## CoCuAl5 (R3m), (11-20) surface, 4.2 Å film
optPBE-vdW results
remark: doubtful
net magnetic moment μ: 0.1 Bohr magnetons per atom

## InCdSbS (No. 160)
MACE-MPA-0+D3(BJ) (machine-learned potential) results
C44: 12.69 GPa
Poisson's ratio from the Hill-averaged bulk and shear moduli: 0.366
vL (polycrystal): 3.541 km/s
transverse acoustic velocity vT in polycrystalline form: 1.626 km/s
Debye temperature (elastic): 175.6 K

## InCuAuHf (110) (No. 216), 9.2 Å film
optB88-vdW results
remark: doubtful: it includes the strain energy of another functional's geometry
E_surf: 1.3 J/m^2

## TaAu5 (Amm2)
HSEsol results
average DOS within approximately ±0.2 eV of the Fermi level: 0.360 states/eV per atom

## InZnMg3 (110) (No. 12), 8.1 Å film
DFT-LDA results
remark: doubtful
average DOS within approximately ±0.2 eV of the Fermi level: 0.353 states/eV per atom

## ordered AgAl0.5Ga0.5S2 (No. 82)
r²SCAN results
mh* (harmonic average over directions): 0.758 m₀
shear modulus (VRH average): 20.56 GPa
VRH-averaged elastic modulus E: 56.19 GPa
energy of mixing ΔE_mix (reference states: AgGaS2 and AgAlS2, both in space group I-42d): 1.334 meV atom⁻¹
vL (polycrystal): 4.766 km/s

## SnAg2La5 (No. 140), substitutional lutetium on the lanthanum site (12-fold site), 1 in 20
HSE results
energy of substitution: 0.1 eV

## BaZn2Al5 (Immm), (010) surface, 11.0 Å film
GGA-PBEsol results
remark: doubtful
average DOS within approximately ±0.2 eV of the Fermi level: 0.374 states/eV per atom

## AlGaInSb3 (110) (No. 38), 8.2 Å film
HSE results
remark: doubtful: the cells may differ in a second way, such as a distortion that only some of them made, so their differences needn't come from the stated change
average DOS within approximately ±0.2 eV of the Fermi level: 0.231 states/eV per atom

## ScPt2Zn (P63/mmc), (11-20) surface, 10.6 Å film
HSE results
calculated band gap: 0.0 eV

## SnPt2La5 (No. 69), neutral lanthanum-on-platinum antisite defect (site 1 of 2), 32-atom cell
HSE results
average DOS within approximately ±0.4 eV of the Fermi level: 0.796 states/eV per atom

## ZrIrSb (P-42m)
vdW-DF3-opt2 results
atomic volume: 22 Å^3/atom

## RuMgO4 (No. 13)
MACE-MPA-0 (machine-learned potential) results
atomic volume: 11 Å^3/atom

## wolframite-type gallium orthotantalate (No. 13), substitutional selenium on the gallium site, 1 in 4
DFT-LDA results
net μ_spin per cell: 0.999 Bohr magnetons

## TeAs2 (P-3m1)
r2SCAN+D3(BJ) results
cell length a: 3.912 Å
cell parameter along the c axis: 16.81 Å

## Sc5Bi4Te (I4/m), (100) surface, 9.3 Å film
HISS results
remark: doubtful: it includes the strain energy of another functional's geometry
E_surf: 0.7 J/m^2